Computed values

HfZrMoO6 (Cm, #8) by MACE-MPA-0+D3(BJ) (machine-learned potential) => mean atomic volume 11.5 Å³/atom
Ir2Rh3Co5 (P3m1, #156) by DFT (PBEsol) => formation energy from the elements 0.07 eV per atom
tellurium tetraiodide (P-1, #2), Se replacing I (1-fold site), 1-in-24 replacement by r²SCAN+D3(BJ) => highest spin moment of any atom 0.217 μB
Pb7S5Se2 (P-1, #2), (010) slab, 8.5-Å-thick slab by DFT (r2SCAN) => electron affinity χ 3.74 eV